Computed values

r2SCAN gives the (100) face of indium gallium aluminum antimonide (In3GaAlSb5) (Imm2, No. 44) (film thickness 6.8 Å) an ionization potential of 4.8 eV.
vdW-DF2 predicts that the (100) surface of LaAgOSe (P4/nmm) (6.1 Å film) has an ionization potential of 4.1 eV.
LDA predicts that a (100)-oriented film of Rb2PBr5 (film thickness ~12 Å, plane indexed on the ordered lattice) has an ionization potential of 5.7 eV.
HSE06 gives the (010) surface of Sr2CdO3 (Immm) (10.1 Å film) an ionization potential of 4.6 eV.
PBEsol gives a neutral vacancy on the O sublattice (site 5 of 6) in a sheet of HBiSe2O6 (30-atom simulation cell) (remark: doubtful) an ionization potential of 5.0 eV.
HISS predicts that a (0001)-oriented film of barium nickel fluoride (Ba2NiF6) (film thickness ~9 Å, plane indexed on the ordered lattice, Sr replacing the outermost Ba atoms) has an ionization potential of 8.0 eV.
LDA gives a sheet of Mo2STe3 (remark: doubtful) an ionization potential of 5.5 eV.
GAM gives an isolated sheet of PtOF2 (Pca21, No. 29) (1 ML) an ionization potential of 9.0 eV.
HISS gives the (001) face of calcium magnesium sulfide (CaMgS2) (Cmcm, No. 63) (film thickness 10.9 Å) an ionization potential of 6.2 eV.
PBEsol predicts that the (10-10) face of palladium rhodium selenide (PdRhSe3) (R-3, No. 148) (film thickness 3.7 Å) has an ionization potential of 5.0 eV.
HSE06 gives a Rb4SeTe(11-20) slab (R-3m, No. 166) (film thickness 5.8 Å) an ionization potential of 3.7 eV.
PBEsol+D3 gives the (001) face of cesium mercury gallium telluride (CsHg2GaTe4) (I222, No. 23) (film thickness 14.1 Å) an ionization potential of 5.2 eV.
HSE06 gives the (110) surface of AgHS (Ama2) (4.3 Å film) an ionization potential of 6.2 eV.
HISS predicts that the (100) surface of NaAuO2 (Cmcm) (3.6 Å film) has an ionization potential of 6.4 eV.
rVV10 predicts that an isolated sheet of Ga6Te5Se (Cm, No. 8) (2 monolayers) (remark: doubtful) has an ionization potential of 5.0 eV.
HISS gives the (001) face of rubidium palladium hydride (Rb2PdH2) (I4/mmm, No. 139) (film thickness 19.0 Å) an ionization potential of 2.3 eV.